Simulation summary

r²SCAN gives the YSi3(001) surface in I4/mmm (terminated by half a plane of Y, with Y beneath) a work function of 2.72 eV.
HSE06 gives the (011) surface of CsH3P2O6 in P-1 (ending in 2 H over half a plane of O and O, from the bulk band edges) an ionization energy of 7.10 eV.
HSE06 gives the complex formed by O-site S and O-site Cl (S_O–Cl_O) in ZnO a binding energy (positive if they attract) (Cl_O(+1) + S_O(0) → Cl_O–S_O(+1)) of -0.04 eV.
HSE06 predicts that a zirconium–oxygen divacancy (V_Zr–V_O) in m-ZrO2 (remark: the host may rearrange around v_O–v_Zr(0)) has a metastable transition level above valence band (0/-1) of 1.95 eV and a metastable transition level below conduction band (0/-1) of 3.26 eV.
r2SCAN+rVV10 gives TlThTe2Br in P21/m a nearest neighbours (Th–Br) of 2.78 Å, a nearest neighbours (Th–Te) of 3.09 Å and a nearest neighbours (Tl–Te) of 3.39 Å.
HSE06 gives the complex formed by Ga-site Sc and N-site As (Sc_Ga–As_N) in GaN a net spin moment (charge +2) of 2 μB, a net spin moment (charge +1) of 1 μB and a net spin moment (charge 0) of 0 μB.
HSE06 predicts that a (001) slab of kyanite (Al2SiO5) in P-1 (terminated by 2 O, with Al and O beneath, from the bulk band edges) has an ionization energy of 8.95 eV.
r2SCAN with HSE06 band edges gives N-site O (O_N) in Ba2BN2F in Pnma (site 4c at 0.31 0.25 0.74, in the growth that favours it most) a formation energy with Fermi level at valence band top (charge +1) of -1.73 eV and a formation energy with Fermi level at valence band top (charge -1) of 4.42 eV.
r²SCAN gives the C14 Laves phase ErOs2(10-11) surface (Os-terminated, with ErOs beneath and, on the other side, ErOs-terminated, with Er beneath) a mean surface energy of 2.42 J/m² and a mean tensile surface stress averaged over directions of 3.0 N/m.
r²SCAN gives the GdAl3(10-11) surface in R-3m (terminated by half a plane of GdAl, with Gd beneath) a moment within spheres of topmost atoms (Gd) of 7.23 μB.
HSE06 predicts that Ba-site La (La_Ba) in Ba2MgBi2 in Cmc21 (site 4a at 0 0.03 0) (remark: further charges may be stable) has a transition level above valence band (+1/0) of 0.95 eV and a transition level below conduction band (+1/0) of 0.00 eV.
HSE06 predicts that the (001) surface of BeZnSi2P4 in I-4 (ending in half a plane of ZnSi over 2 P, from the bulk band edges) has an electron affinity of 3.15 eV.
r2SCAN+U gives a random alloy of BaMo0.7Zr0.3(PO4)2 in P-1 a mixing energy of 1.2 meV/atom, an interaction parameter of 0.071 eV per shared site, a density of 4.04 g/cm³ and a volume above Vegard's law of 0.0 %.
r2SCAN+rVV10 gives the AgCuHgGeTe4(001) surface in I-4 (terminated by half a plane of Te, with AgCu beneath and, on the other side, terminated by half a plane of Te, with HgGe beneath) a mean surface energy of 0.55 J/m² and a mean tensile surface stress averaged over directions of 0.2 N/m.
r2SCAN with HSE06 band edges gives Nd on Ca's site in β-Ca2SiO4 in P21/c (site 4e at 0.02 0.0 0.3, in the growth that favours it most) a formation energy with Fermi level at valence band top (charge +1) of -3.94 eV, a formation energy with Fermi level at valence band top (charge 0) of 1.81 eV and a formation energy with Fermi level at valence band top (charge -1) of 8.01 eV.
HSE06 predicts that F_i migration in SiO2 in P3221 (α-quartz, -1 charge state) has a migration barrier (along [0 0 1]) of 0.27 eV.